titanium dichloride (Fd-3m, cubic) by r2SCAN+U+rVV10 => net magnetic moment 0.00 μB per atom
CsLuS₂ (R-3m, rhombohedral) by r2SCANh => net magnetic moment 0.00 μB per atom
Y₅Zr₃Ni₁₆As₁₂ (P-62m, hexagonal) by DFT (r2SCAN) => net magnetic moment 0.00 μB per atom
Mn3NiZnGa (P3m1) by DFT (PBE) => net magnetic moment 0.00 μB per atom